PBEsol+D3 gives HgZn₂SSe₂ in P3m1 (remark: without LO-TO splitting) a maximum zone-center phonon frequency (no LO-TO splitting) of 325 cm^-1.
r²SCAN gives V₃Mo₃Ni₂ in R32 a volume per atom of 13 Å³ per atom.
HSE12s predicts that NbMnRuIr in F4̄3m has a volume per atom of 15 Å³ per atom.
LDA gives ZnPtPd₂ in P4/mmm a volume per atom of 14 Å³ per atom.